Computed values

α-cristobalite SiO2(101) surface with 4.9 single silanol groups/nm², reaction O-H* + Ti(NEtMe)4 → O-Ti(NEtMe)3* + HNEtMe (first ligand exchange), simulation cell of area 1.63 nm² by rev-vdW-DF2//r²SCAN+rVV10 (remark: not checked against measurements) -> adsorption energy prior to reaction (negative values indicate binding) -1.09 eV, overall reaction energy ΔE (isolated reactants → isolated products) -1.32 eV, reaction energy from separated reactants to separated products at the most favorable site found -1.69 eV, energy of reaction with all products still adsorbed, relative to the isolated reactants -1.68 eV, E_des of the gas-phase product 0.35 eV
otherwise H-covered Si(111), reaction Si3H8(g) → SiH(SiH3)2* + H* (dissociative adsorption) at two neighbouring top atoms (bare Si and bare Si), 1.15 nm² cell by rev-vdW-DF2//r²SCAN+rVV10 (remark: not checked against measurements) -> adsorption energy prior to reaction, negative for binding -0.66 eV, reaction energy from separated reactants to product -2.74 eV
slab of Ge(110) whose top-layer atoms are each capped with one H, etch step (*Ge)(*GeH)2Ge(OCH3) + H2O(g) → (*Ge)(*GeH)Ge(OCH3)(OH) + *GeH2 (H2O breaking the Ge-Ge chain bond), in-plane cell area of 1.36 nm² by HSE06-D3(BJ)//r²SCAN+rVV10 with a ωB97M-V cluster correction (remark: not checked against measurements) -> pre-reaction adsorption energy (negative = favorable) -0.25 eV, product energy relative to the separated reactants 0.89 eV
bare a-Al2O3, ligand transfer O* + PCl3 → O-PCl2* + Cl*, which hands Cl to a top Al atom (originally bonded to 3 O), cell area 1.11 nm² by ωB97M-V//r²SCAN+rVV10 (remark: not checked against measurements; one patch of a glass that a learned potential made) -> pre-reaction adsorption energy, negative for a bound state -0.72 eV, reaction energy relative to the separated reactants -2.36 eV, minimum ΔE_rxn over the sites sampled (separated reactants → product) -2.62 eV
Si3N4 (amorphous, surface F: 4.3 nm⁻², surface NH: 4.3 nm⁻²), etch step (*N)3SiF + Cl(g) → (*N)2SiClF + *N• (Cl• breaking the Si-N back bond, from the Si side), initial Si coordination: F at 1.58, N at 1.73, N at 1.77, N at 1.80 Å, bond broken: 1.80 Å, lateral cell area 1.16 nm² by RPBE//r²SCAN+rVV10 (remark: not checked against measurements; one patch of a glass that a learned potential made; one site of one small amorphous model; the surface is metastable, as it has a lower form; without the halogen atom's spin-orbit coupling) -> pre-reaction adsorption energy (negative = favorable) -0.10 eV